{"compound": "bare Rh(111)", "system": "surface Rh atom (bonded to H and 9 Rh; level with the adsorbate-free surface's top heavy atom; one of 4 alike) beside reacted PH3 (split into HP (on Rh) and 2 × H (on Rh)), coverage 1.01 per nm²", "method": "r²SCAN on r²SCAN+rVV10 geometries", "remark": "other products may be lower", "Bader charge of Rh (ground state) [e]": -0.01, "Bader charge of Rh (with the core hole, counting its charge) [e]": -0.12}